Calculations on the reaction O-H* + Ru(PhEt)(Et-chd) → O-Ru(PhEt)(Et-chd·H)* (Ru(PhEt)(Et-chd) = (1-ethyl-1,4-cyclohexadiene)(ethylbenzene)ruthenium) at a full inhibitor layer of trimethoxy(propyl)silane (bound by Si(nPr)(OMe)3 + H* → SiC5H13O2* + CH4O; 2.8 per nm²), less one molecule per cell, on amorphous SiO2 with 4.1 OH per nm² (1.45 nm² cell) with r2SCAN+rVV10 (remark: not checked against measurements; from a constrained structure, not a true saddle; one patch of a glass that a learned potential made; the slab has a lower form) yield an E$_{TS}$ − E(separated reactants) of 1.27 eV, an energy barrier with respect to the adsorbed state of 2.30 eV and an increase in TS energy caused by the inhibitor, relative to the uninhibited surface, each at its best site of 2.07 eV.
Calculations on the reaction Al-O + NH3 → Al-NH2 + H-O of one molecule with one Al-O bond in HfAl$_2$O$_5$ (amorphous) (lowest found in a search over such bonds) with PBE0-D3(BJ) on r2SCAN+rVV10 geometries (remark: barely checked against measurements; a learned potential made the glass; probably about 0.2 eV too low, to judge by coupled cluster on molecules; the search is unsure in glasses with a metal; includes a lasting rearrangement of the glass) yield a saddle-point energy (isolated molecule + pristine glass taken as zero) of 0.53 eV.
With RPBE//r2SCAN+rVV10, we obtain for the etch step (*Si)SiBr3 + Br(g) → *Si• + SiBr4(g) (Br• breaking the last Si-Si back bond) on Si(111) covered by 1 ML H (one per top Si atom) (1.15 nm² cell) (remark: r2SCAN+rVV10 missed its lab check on barriers; a barrierless path may exist; its electronic state is in doubt; semilocal DFT tends to lower or remove radicals' barriers; without the halogen atom's spin-orbit coupling) a transition-state energy vs. reactants at infinite separation of 0.32 eV.
With HSE06-D3(BJ)//r2SCAN+rVV10, we obtain for the reaction O-[C3H9Si]* + MoCl5 → O-MoCl4* + [C3H9Si]Cl at a full inhibitor layer of (dimethylamino)trimethylsilane (bound by SiMe3(NMe2) + H* → SiC3H9* + C2H7N; 3.0 per nm²) on hydroxylated m-ZrO$_2$($\bar{1}$11) with 4.5 × 10¹⁴ bridging OH/cm² (1.33 nm² cell) (remark: not checked against measurements; a higher saddle may lie on the way; a surface atom is drawn up, over an unknown barrier; an unconfirmed saddle; other bonds change too) an E$_{TS}$ − E(separated reactants) of -0.13 eV and an energy barrier with respect to the adsorbed state of 0.42 eV.
Calculations on the reaction [C2H5S2]* + MoO2Cl2 → Cl* + [C2H5S2]MoO2Cl at a full inhibitor layer of 1,2-ethanedithiol (bound by ethanedithiol + OH* → C2H5S2* + H2O; 2.7 per nm²), less one molecule per cell, on OH-terminated amorphous Al$_2$O$_3$ (7.2 OH nm⁻²) (1.11 nm² cell) with optB88-vdW//r2SCAN+rVV10 (remark: not checked against measurements; one patch of a glass that a learned potential made; the slab has a lower form) yield an E$_{TS}$ − E(separated reactants) of -0.78 eV, an energy barrier with respect to the adsorbed state of 0.73 eV, a ΔE$_r$ for forming the adsorbed products from the non-interacting reactants of -1.38 eV and an energy of the separated products relative to the separated reactants of -0.15 eV.
With rev-vdW-DF2//r2SCAN+rVV10, we obtain for the reaction O-[C3H9Si]* + HfI4 → O-HfI3* + [C3H9Si]I at a full inhibitor layer of (dimethylamino)trimethylsilane (bound by SiMe3(NMe2) + H* → SiC3H9* + C2H7N; 2.5 per nm²) on OH-terminated amorphous HfO$_2$ (6.7 OH nm⁻²) (1.19 nm² cell) (remark: not checked against measurements; from a constrained structure, not a true saddle; one patch of a glass that a learned potential made) an E$_{TS}$ − E(separated reactants) of 0.28 eV and an energy barrier with respect to the adsorbed state of 0.82 eV.
Calculations on the reaction La-O + H2O → La-OH + H-O of one molecule with one La-O bond in amorphous La2Si2O7 (at one 2.51 Å bond picked as typical, with the attacked La bonded to 7 O, and the leaving O to 1 Si and 2 La at angles of 97° and 136° to the bond) with rev-vdW-DF2 on r2SCAN+rVV10 geometries (remark: barely checked against measurements; a learned potential made the glass; other bonds change too; probably about 0.2 eV too low, to judge by coupled cluster on molecules; the search is unsure in glasses with a metal) yield a saddle-point energy (isolated molecule + pristine glass taken as zero) of 0.43 eV and an activation barrier ΔE‡ referenced to the molecule's most stable precursor state at the bond of 0.60 eV.
With r2SCAN+rVV10, we obtain for the reaction Hf(NMe2)4 → C8H23HfN4* + H* (by C-H scission; Hf(NMe2)4 = tetrakis(dimethylamido)hafnium) at a full inhibitor layer of 2,2,6,6-tetramethyl-3,5-heptanedione (enol) (bound by Hthd → C11H19O2* + ½ H2; 1.9 per nm²), less one molecule per cell, on bare Ru(0001) (1.57 nm² cell) (remark: not checked against measurements) an E$_{TS}$ − E(separated reactants) of -0.81 eV, an energy barrier with respect to the adsorbed state of 0.37 eV, an increase in TS energy caused by the inhibitor, relative to the uninhibited surface, each at its best site of 2.76 eV and a ΔE$_r$ for forming the adsorbed products from the non-interacting reactants of -1.31 eV.
Calculations on the reaction MoCl5 → MoCl4* + Cl* at a full inhibitor layer of acetylacetone (enol) (bound by Hacac → C5H7O2* + ½ H2; 2.7 per nm²) on bare Co(0001) slab (1.47 nm² cell) with r2SCAN+rVV10 (remark: not checked against measurements; the top may be a constrained point on the way into the layer) yield an E$_{TS}$ − E(separated reactants) of -1.48 eV.
With rev-vdW-DF2//r2SCAN+rVV10, we obtain for the reaction Ru(tmm)(CO)3 → Ru(tmm)(CO)2* + CO* (Ru(tmm)(CO)3 = tricarbonyl(trimethylenemethane)ruthenium) at a full inhibitor layer of (dimethylamino)trimethylsilane (bound by SiMe3(NMe2) → SiC5H14N* + ½ H2; 2.0 per nm²), less one molecule per cell, on bare Mo(110) slab (1.54 nm² cell) (remark: not checked against measurements; from a constrained structure, not a true saddle) an E$_{TS}$ − E(separated reactants) of -4.59 eV, an energy barrier with respect to the adsorbed state of 0.46 eV and an increase in TS energy caused by the inhibitor, relative to the uninhibited surface, each at its best site of 0.17 eV.
With r2SCAN+rVV10, we obtain for the reaction N-H* + MoCl5 → N-MoCl4* + HCl at a full inhibitor layer of trichloro(propyl)silane (bound by Si(nPr)Cl3 + H* → SiC3H7Cl2* + HCl; 2.6 per nm²) on a-Si$_3$N$_4$ with 4.3 NH$_2$/nm² and 4.3 NH/nm² (1.16 nm² cell) (remark: not checked against measurements; from a constrained structure, not a true saddle; its edge-sharing tetrahedra may be unusually reactive; one patch of a glass that a learned potential made; the slab has a lower form) an E$_{TS}$ − E(separated reactants) of 1.11 eV, an energy barrier with respect to the adsorbed state of 1.87 eV and an increase in TS energy caused by the inhibitor, relative to the uninhibited surface, each at its best site of 2.10 eV.
Calculations on the reaction O-H* + HfCl4 → O-HfCl3* + HCl at a full inhibitor layer of butanethiol (bound by BuSH + OH* → C4H9S* + H2O; 3.1 per nm²), less one molecule per cell, on OH-terminated amorphous Ta$_2$O$_5$ (4.7 OH nm⁻²) (1.27 nm² cell) with rev-vdW-DF2//r2SCAN+rVV10 (remark: not checked against measurements; an unconfirmed saddle; one patch of a glass that a learned potential made; the slab has a lower form) yield an E$_{TS}$ − E(separated reactants) of -0.85 eV, an energy barrier with respect to the adsorbed state of 0.72 eV and an increase in TS energy caused by the inhibitor, relative to the uninhibited surface, each at its best site of 0.29 eV.
With optB88-vdW//r2SCAN+rVV10, we obtain for the reaction HfCp(NMe2)3 → Hf(C5H5)(NMe2)2* + NMe2* (HfCp(NMe2)3 = (cyclopentadienyl)tris(dimethylamido)hafnium) at a full inhibitor layer of butanoic acid (bound by nPrCOOH → C4H7O* + O* + ½ H2; 4.0 per nm²) on bare W(110) slab (1.48 nm² cell) (remark: not checked against measurements; from a constrained structure, not a true saddle) an E$_{TS}$ − E(separated reactants) of 2.13 eV, an energy barrier with respect to the adsorbed state of 3.45 eV and an increase in TS energy caused by the inhibitor, relative to the uninhibited surface, each at its best site of 4.36 eV.
Calculations on the reaction Si-CH3 + NH3 → Si-NH2 + CH4 of one molecule with one Si-CH3 bond in OSG network (SiCOH) of composition Si$_{27}$C$_{18}$O$_{45}$H$_{54}$ with 1.5 silicon atoms per CH3 group (at one 1.84 Å bond picked as typical, with the attacked Si bonded to 3 O and 1 C, and the leaving C to 3 H and 1 Si at angles of 109°, 110° and 113° to the bond) with PBE0-D3(BJ) on r2SCAN+rVV10 geometries (remark: barely checked against measurements; the glass is a bond-switching model; probably about 0.2 eV too low, to judge by coupled cluster on molecules) yield a saddle-point energy (isolated molecule + pristine glass taken as zero) of 2.33 eV and an activation barrier ΔE‡ referenced to the molecule's most stable precursor state at the bond of 2.59 eV.
With rev-vdW-DF2 on r2SCAN+rVV10 geometries, we obtain for the reaction Hf-O + H2 → Hf-H + H-O of one molecule with one Hf-O bond in HfSiO$_4$ (amorphous) (at one 1.94 Å bond picked for a low transition state and for a low product, with the attacked Hf bonded to 7 O, and the leaving O to 2 Hf at an angle of 122° to the bond) (remark: barely checked against measurements; a learned potential made the glass; other bonds change too; probably about 0.2 eV too low, to judge by coupled cluster on molecules; the search is unsure in glasses with a metal; the attacked bond doesn't fully break) a saddle-point energy (isolated molecule + pristine glass taken as zero) of 1.03 eV and an activation barrier ΔE‡ referenced to the molecule's most stable precursor state at the bond of 0.62 eV.
With r2SCAN+rVV10, we obtain for the reaction Si-CH3 + H2 → Si-H + CH4 of one molecule with one Si-CH3 bond in methylated silica glass (SiCOH) with equal numbers of methyl groups and Si atoms (simulation cell Si$_{22}$C$_{22}$O$_{33}$H$_{66}$) (at one 1.85 Å bond picked as typical, with the attacked Si bonded to 3 O and 1 C, and the leaving C to 3 H and 1 Si at angles of 110°, 111° and 112° to the bond) (remark: barely checked against measurements; the glass is a bond-switching model; other bonds change too; probably about 0.2 eV too low, to judge by coupled cluster on molecules) a saddle-point energy (isolated molecule + pristine glass taken as zero) of 3.03 eV and an activation barrier ΔE‡ referenced to the molecule's most stable precursor state at the bond of 3.01 eV.
Calculations on the reaction Si-O + NH3 → Si-NH2 + H-O of one molecule with one Si-O bond in SiO$_2$ glass with six Si atoms per OH group (represented by Si$_{36}$O$_{75}$H$_6$) (mean over 3 typical bonds) with r2SCAN on r2SCAN+rVV10 geometries (remark: barely checked against measurements; the glass is a bond-switching model; probably about 0.2 eV too low, to judge by coupled cluster on molecules) yield a saddle-point energy (isolated molecule + pristine glass taken as zero) of 1.86 eV and an activation barrier ΔE‡ referenced to the molecule's most stable precursor state at the bond of 1.94 eV.
Calculations on the reaction Mo(CO)5* + H2 → Mo(CO)4(H2)* + CO on amorphous WO3 with 4.1 OH per nm² (a model of tungsten's native oxide), carrying the product of Mo(CO)6 → Mo(CO)5* + CO (1.46 nm² cell) with HSE06-D3(BJ)//r2SCAN+rVV10 (remark: not checked against measurements; one patch of a glass that a learned potential made; the ligand could probably leave far faster unaided; the precursor's own reaction is doubtful; the reference surface relaxed to a lower form; the saddle may be that of another motion) yield an E$_{TS}$ − E(separated reactants) of 1.07 eV.
With rev-vdW-DF2//r2SCAN+rVV10, we obtain for the reaction [C5H4N]* + HfCp(NMe2)3 → NMe2* + [C5H4N]Hf(C5H5)(NMe2)2* (HfCp(NMe2)3 = (cyclopentadienyl)tris(dimethylamido)hafnium) at a full inhibitor layer of pyridine (bound by pyridine → C5H4N* + ½ H2; 4.7 per nm²) on bare Cu(111) (1.48 nm² cell) (remark: not checked against measurements; from a constrained structure, not a true saddle) an E$_{TS}$ − E(separated reactants) of 5.14 eV and an energy barrier with respect to the adsorbed state of 5.69 eV.
With rev-vdW-DF2 on r2SCAN+rVV10 geometries, we obtain for the reaction Si-H + H2O → Si-OH + H2 of one molecule with one Si-H bond in a-SiCN:H (39 at.% H, Si$_{36}$N$_{22}$C$_{28}$H$_{54}$) (at one 1.5 Å bond picked for a low transition state, with the attacked Si bonded to 1 H, 1 N and 2 C, and the leaving H to 1 Si) (remark: barely checked against measurements; the glass is a bond-switching model; probably about 0.2 eV too low, to judge by coupled cluster on molecules) a saddle-point energy (isolated molecule + pristine glass taken as zero) of 1.16 eV and an activation barrier ΔE‡ referenced to the molecule's most stable precursor state at the bond of 1.58 eV.
Calculations on the reaction Al-O + NH3 → Al-NH2 + H-O of one molecule with one Al-O bond in Zr$_2$Al$_2$O$_7$ (amorphous) (at one 1.83 Å bond picked for a low transition state, with the attacked Al bonded to 5 O, and the leaving O to 2 Al and 1 Zr at angles of 111° and 127° to the bond) with r2SCAN+rVV10 (remark: barely checked against measurements; a learned potential made the glass; other bonds change too; probably about 0.2 eV too low, to judge by coupled cluster on molecules; the search is unsure in glasses with a metal; the attacked bond doesn't fully break) yield a saddle-point energy (isolated molecule + pristine glass taken as zero) of 0.98 eV and an activation barrier ΔE‡ referenced to the molecule's most stable precursor state at the bond of 1.31 eV.
Calculations on the reaction B-C + H2 → B-H + H-C of one molecule with one B-C bond in H-containing amorphous SiBCN (8 at.% H, simulated as Si$_{28}$B$_{24}$N$_{54}$C$_8$H$_{10}$) (at one 1.72 Å bond picked for a low transition state, with the attacked B bonded to 1 N and 2 C, and the leaving C to 4 B at angles of 87°, 109° and 119° to the bond) with r2SCAN+rVV10 (remark: barely checked against measurements; the glass is a bond-switching model; other bonds change too; this glass's gap and easiest reactions may be those of defects; probably about 0.2 eV too low, to judge by coupled cluster on molecules) yield a saddle-point energy (isolated molecule + pristine glass taken as zero) of 0.45 eV and an activation barrier ΔE‡ referenced to the molecule's most stable precursor state at the bond of 0.61 eV.